formula	space group	system	functional	result
Al₂SrBaF₁₀	C2, #5	using the BaSrGa₂F₁₀ cell parameters	HSE	average nearest-neighbor distance ⟨d_NN⟩ 1.925 Å; average distance from the Al site to its 6 nearest neighbors 1.865 Å
Nb₂As₂P	Cm, #8	using the Mo₂As₂P cell parameters	r²SCAN	average nearest-neighbor distance ⟨d_NN⟩ 2.385 Å; average distance from the Nb site to its 6 nearest neighbors 2.519 Å